Calculated properties

Compound & Space group & Theory & Calculated density [g cm⁻³] & Formation energy with respect to competing phases [meV/atom] & Cohesion energy [eV per atom] \\
\hline
AgCuSnTe$_{4}$Zn & I$\bar{4}$, no. 82 & r²SCAN+rVV10 & 6.03 & 26 & 3.04 \\